When EuMg2 in P63/mmc, no. 194 is calculated with r²SCAN, the largest sphere-integrated spin magnetic moment is 7.04 μ_B and the min E(other magnetic orders) − min E(altermagnetic orders) is -16 meV per magnetic atom.
When MoMn4Ir in F-43m, no. 216 is calculated with r²SCAN, the ωp is 2.81 eV, the √⟨v_F²⟩ is 2.29 ×10⁵ m/s and the λ × ρ0 is 15.2 ×10⁻¹⁶ Ω m².
When Rb2KCuF6 in Fm-3m, no. 225 is calculated with r²SCAN, the first-neighbor distance r(Cu–F) is 1.89 Å, the first-neighbor distance r(K–F) is 2.49 Å and the first-neighbor distance r(Rb–F) is 3.11 Å.
When In2SnO5 in Pnma is calculated with r²SCAN, the atomic volume is 12.6 A^3/atom.
When Mg4Zr3 in I4/mmm is calculated with r²SCAN, the magnetic moment per atom is 0.08 Bohr magnetons per atom.
We ran r²SCAN on Sc2Hf5Zr4 in C2/m, no. 12 and found that its (ρλ)_max (worst transport axis) is 13.7 ×10⁻¹⁶ Ω m².
When Au4ZnAl2 in Pbam, no. 55 is calculated with r²SCAN, the ε′(633 nm) is -7.9 and the dielectric loss factor ε″ at 633 nm wavelength is 19.
When YMg3P3 in P63/mmc is calculated with r²SCAN, the conduction-band effective mass is 0.50 m_e.